Calculated properties

* ScInAl2N4 (space group Cmmm), at 3 GPa: DD-r2SCANH calculated smallest direct gap 4.186 eV
* SrBa2As2 (space group P-3m1): EV93 calculated smallest direct gap 1.074 eV